formula; space group; system; theory; remark; result
Cl1 Ga1 Se1; Pmmn; -; rev-vdW-DF2; -; "strong-absorption onset (α = 10 μm⁻¹) 2.172 eV; R at 589 nm 30.96 %; optical constant n at 589 nm 3.453; imaginary refractive index (589 nm) 0.422; optical constant n at 193 nm 2.013; imaginary refractive index (193 nm) 1.595"
lead titanium ruthenium oxide Pb2TiRuO6; P4/mmm; -; r2SCAN; -; "density of states N(E) averaged over approximately EF ± 0.2 eV 0.139 states/eV per atom; spin polarization near EF -70.70 %; maximum local spin moment 1.403 μB"
neptunium trihydride; P-3m1; (0001) biaxial strain, ε∥ = +3.6%, ε⊥ = 0; PBEsol; -; "density of states N(E) averaged over approximately EF ± 0.4 eV 1.198 states/eV per atom; average in-plane stress (tensile positive) 7.062 GPa"
In4NPAs2; P-4m2; -; PBEsol; -; "C44 36.11 GPa; polycrystalline Poisson's ratio ν (Hill average) 0.318; Vickers hardness (empirical model) 4.397 GPa; aggregate compressional wave velocity VP 4.376 km s⁻¹; polycrystalline shear wave velocity 2.259 km s⁻¹; Debye temperature from elastic constants 261.8 K"
Y-Mn-Sn compound YMn2Sn2; I4/mmm; -; r2SCAN; not the ground state; enthalpy of formation -0.36 eV/atom
ZrMoCN; P3m1; -; r2SCAN; -; atomic volume 11.6 A^3/atom
magnesium manganese fluoride MgMnF6; Fm-3m; moments alternating up-down-up-down; PBEsol; -; magnetization M 0.00 μB per atom
titanium tin platinum selenide TiSnPtSe6; P3m1; +1% uniaxial deformation along [1-100]; r2SCAN+D3(BJ); -; ⟨ε⊥⟩ -0.344 %
Sr12Si3GeO4; Pm; -3% uniaxial strain along [001]; r2SCAN; -; effective mass of electrons 0.17 m_0
barium manganese osmium oxide BaMnOsO6; P312; FM configuration; B1WC; -; magnetization M 0.33 μB per atom
S4 Se2 V2 W1; P-6m2; -; mBEEF; -; "density of states N(E) averaged over approximately EF ± 0.2 eV 0.147 states/eV per atom; spin polarization near EF 12.54 %; maximum local spin moment 1.179 μB"
Ag1 Cu1 Hf2 K2 Te6; Amm2; -; rev-vdW-DF2; -; enthalpy of formation -0.73 eV/atom
eta-AuSn4; Ccce; +4.5% shear strain between [010] and [001]; r2SCAN; doubtful; E_strain 1.879 meV atom⁻¹
Ni3Ag2Cu2; C2/m; on the lattice of Pd3Ag2Cu2; PBEsol; -; calculated band-gap energy 0.00 eV
Pt2Zn; Fd-3m; -; PBEsol; -; density of states N(E) averaged over approximately EF ± 0.2 eV 0.970 states/eV per atom
ScBiSe3; P21/m; -; LDA; doubtful: it includes the strain energy of another functional's geometry; enthalpy of formation -1.01 eV/atom